Q: What does HSE06 on r2SCAN geometries give for an In atom (bonded to 6 O; 3.95 Å from the defect) at interstitial H (charge +1; as a hydroxyl; nearest metals Zn at 2.5 Å, In at 2.6 Å, In at 2.6 Å, In at 3.3 Å and Zn at 3.4 Å) in non-crystalline In–Ga–Zn oxide with [In]:[Ga]:[Zn] = 4:1:1 (remark: such values missed their lab check, which had only other elements; a learned potential made the glass; the sign means little, as η is near 1)?
A: The QCC C_Q for In-115 is -158 MHz.